crystal, case, method, Si-Si distance (bond to the leaving group) [Å], magnitude of the imaginary frequency [cm-1], Si-O distance (forming bond) [Å], angle between the forming bond and the bond to the leaving group [degrees]
first transition state in the aqueous cleavage of the Si-Si bond of Si(OH)3-SiH3 (a cluster model of silicon) by HO2⁻ (keeping its O-O bond), "3 further explicit waters, etchant at 1 mol/L, associative path; at this point: Si-O forms", B3LYP-D4/C-PCM, 2.329, 85, 2.390, 75